Simulation summary

amorphous phase of In-Ga-Zn-O with 3:1:2 cation stoichiometry, O atom (neighbours Ga at 1.90 Å (which has 5 O), Zn at 1.99 Å (4 O), Zn at 2.08 Å (5 O), In at 2.48 Å (6 O)), defect-free, melt-quenched sample 5, broadened by 1 eV, energy scale aligned to the experimental peak of ZnO by r²SCAN with half a core hole (remark: not checked against measurements; a learned potential made the glass) => oxygen K-edge photoabsorption cross section at peak 1 of 2 1.36 Mb, X-ray absorption cross-section σ at the 2nd of 2 O K-edge peaks 0.85 Mb